Simulation summary

formula, symmetry, system, functional, result, observed
SnGe7, #115, -, r²SCAN, length of lattice vector a 4.096 Å; c-axis length 11.58 Å, -
Ca2Zn4InGa3, #115, "substitutional Mg on the In site, 1 in every 4 substituted", r²SCAN, length of lattice vector a 4.193 Å; c-axis length 11.14 Å; average of the 8 shortest interatomic distances from the doping site 2.782 Å; relative change in mean atomic volume -0.170 %, -
CdZnSeTe, Pmm2, "In substituting for Cd, 12.5% In", r²SCAN, length of lattice vector a 4.291 Å; b-axis lattice constant 4.369 Å; c-axis length 6.183 Å; average of the 4 shortest interatomic distances from the doping site 2.798 Å; relative change in mean atomic volume 1.173 %, -
Al4PAsSb2, #156, -, r²SCAN, length of lattice vector a 4.144 Å; c-axis length 13.68 Å, -
CrIr2Pd, #166, -, r²SCAN, length of lattice vector a 2.687 Å; c-axis length 26.35 Å; density 16.41 g/cm^3; average distance from each atom to its closest neighbor 2.584 Å; shortest interatomic distance 2.549 Å, -
vysotskite (palladium(II) sulfide), -, "substitutional Zr on the Pd site (site 3 of 3), 1 in every 16 substituted", r²SCAN, length of lattice vector a 6.511 Å; c-axis length 6.667 Å; average of the 4 shortest interatomic distances from the doping site 2.547 Å; relative change in mean atomic volume 1.621 %, -
YRh7, Fm-3m, -, r²SCAN, length of lattice vector a 7.799 Å, -
stannite-type Cu2CdGeTe4, -, -, HSE, length of lattice vector a 6.201 Å; c-axis length 12.02 Å, "a = 6.127 Å (tetragonal, X-ray diffraction)"
Ga2Al3N5, #44, "substitutional Zn on the Al site (site 2 of 2), 1 in every 15 substituted", r²SCAN, length of lattice vector a 3.133 Å; b-axis lattice constant 15.69 Å; c-axis length 4.418 Å; average of the 4 shortest interatomic distances from the doping site 2.000 Å; relative change in mean atomic volume 0.570 %, -
NaSr2TlCl6, #146, "substitutional Sc on the Sr site (site 2 of 2), 1 in every 8 substituted", r²SCAN, length of lattice vector a 7.397 Å; c-axis length 19.54 Å; average of the 6 shortest interatomic distances from the doping site 2.642 Å; relative change in mean atomic volume -2.446 %, -
K2FeC4O4, Fddd, "Co substituting for Fe, 1 in 4", r²SCAN, length of lattice vector a 5.532 Å; b-axis lattice constant 11.35 Å; c-axis length 23.31 Å; average of the 4 shortest interatomic distances from the doping site 1.770 Å; relative change in mean atomic volume 0.084 %, -
Ta4AlGe, #97, "substitutional Bi on the Ge site, 1 in every 4 substituted", r²SCAN, length of lattice vector a 6.329 Å; c-axis length 5.193 Å; average of the 10 shortest interatomic distances from the doping site 2.799 Å; relative change in mean atomic volume 2.911 %, -